Simulation summary

Task: estimate the r2SCAN on HSE06 geometries result for the V$_\text{O}$–Nb$_\text{Hf}$ center in monoclinic HfO$_{2}$ (charge 0, spin 1/2, on the O site with 4 Hf at a mean 2.20 Å, about C1 symmetry, nucleus: Hf with 6 O at 2.06 to 2.19 Å, 3.35 Å from the atom with the most spin) (remark: hardly checked against measurements for such a metal; the isotropic part lacks core polarization).
Answer: isotropic ¹⁷⁷Hf hyperfine coupling a -24.4 MHz and axial ¹⁷⁷Hf hyperfine coupling b (A∥ = a + 2b) -1.54 MHz